Within GFN1-xTB (tight binding), NbMoSe4 (Cm) (remark: doubtful: it relaxed to a cell whose proportions differ from the given one's by over 8%) is found to have an average DOS within approximately ±0.4 eV of the Fermi level of 0.608 states/eV per atom.
Se incorporated on the S sublattice (site 2 of 2) in rhombohedral ScIn₃S₆ (R3, No. 146) (1 out of 18) was studied in hybrid DFT (HSE06), where its theoretical widest gap in the density of states around EF equals 2.220 eV and its theoretical energy gap between occupied and unoccupied states equals 2.220 eV.
trigonal BaIrGeO₆ (P312, No. 149) was studied in MACE-MPA-0 (machine-learned potential) (remark: not the ground state), where its bulk modulus B equals 86 GPa.
Within DFT-PBEsol, Co incorporated on the Si sublattice (site 7 of 10) in orthorhombic SnGeSi₁₀ (Pmm2, No. 25) (1 out of 20) is found to have an energy of substitution of 1.37 eV.
Cr incorporated on the Cu sublattice in chalcostibite copper antimony disulfide (Pnma, No. 62) (1 out of 8) was studied in DFT (r2SCAN), where its cell spin magnetic moment equals 5 μ_B and its maximum site-projected spin moment equals 3.733 μ_B.
Nb incorporated on the Ta sublattice in tetragonal TaCuGa₂ (P4/mmm, No. 123) (1 out of 8) was studied in DFT-PBEsol, where its average DOS within approximately ±0.4 eV of the Fermi level equals 0.237 states/eV per atom.
monoclinic CuIn₂Se₃Cl(010) (Cm, No. 8) (slab thickness = 10.2 Å) was studied in r²SCAN+D3(BJ)-ATM, where its IP equals 5.49 eV.
tetragonal Sc₄Pd₄SnPb (P4/m, No. 83) was studied in SevenNet-0 (machine-learned potential), where its ΔEf equals -0.85 eV/atom.